First-principles data

formula	symmetry	system	functional	remark	result
zinc blende BAs	-	Ge interstitial migration, q = 0	RPA+ on r2SCAN's orbitals	r2SCAN's own value at that k-point differs by 0.40 eV from that with the cell's usual sampling, so the defect's levels disperse or its state differs; this method missed its lab check	migration energy barrier for 3D percolation 1.93 eV
orthorhombic LaScO3	Pnma	La on Sc's site, in the growth that favours it most	r2SCAN with HSE06 band edges	-	E_form at the VBM (q = +2) 1.39 eV; E_form at the VBM (q = +1) 1.08 eV; E_form at the VBM (q = 0) 1.77 eV
orthorhombic Ba2In2O5	-	native In interstitial	DD-RSH-CAM	-	trap level E_t − E_v (3+/+) 2.59 eV; trap depth E_c − E_t (3+/+) 0.68 eV
ThOSe	P4/nmm	O on Se's site, in the growth that favours it most	r2SCAN with HSE06 band edges	-	formation energy with the Fermi level at midgap 1.75 eV
La3Mg2Au3Tl	Amm2, #38	neutral vacancy on the Mg sublattice, Mg-rich	r2SCAN	-	defect formation energy 1.49 eV
(0001)-oriented ScSb3Te6 surface	R-3m, #166	top layer Te, then 3 Te	r2SCAN+rVV10	-	work of cleavage 19.0 meV/Å²; tensile surface stress τ averaged over in-plane directions 0.1 N/m
(011)-oriented HfTi2Mn surface	Immm, #71	top layer half a plane of Hf, then Ti	r2SCAN	-	work function φ 3.71 eV
Ba4RhO6	R-3c	(11-20) surface, ending in 2 Ba over 2 O, from the bulk band edges	HSE06	-	ionization potential (IP) 3.21 eV
Sr6CaHf(BO3)6	R-3, #148	F replacing O, site 18f at 0.01 0.26 0.19	r2SCAN with HSE06 band edges	further charges may be stable	ZPL position for hole capture by a center of charge -1 4.59 eV; relaxation energy for hole capture in charge state -1 2.42 eV; mean phonon energy E_ph for capture of a hole by the -1 charge state 75 meV; ΔE_b (classical, nonradiative hole capture, q = -1) 0.49 eV; photoluminescence peak energy for radiative recombination of a valence-band hole with the defect in charge state -1 2.17 eV; emission FWHM at 300 K for hole capture in charge state -1 1.06 eV
MgBeO2	Pna2_1, #33	H interstitial	HSE06	-	trap level E_t − E_v (+/-) 4.63 eV; trap depth E_c − E_t (+/-) 1.93 eV
CoCrCl6	C2, #5	-	r2SCAN+U+rVV10	-	exfoliation energy 13.6 meV/Å²; per-atom exfoliation energy 51 meV per atom; monolayer ionization potential 7.74 eV; monolayer electron affinity 5.51 eV
wurtzite CdSe	P63mc	Zr on Cd's site	r2SCAN+rVV10 with HSE06 band edges	further charges may be stable	trap level E_t − E_v (2+/+) 1.46 eV; trap depth E_c − E_t (2+/+) 0.12 eV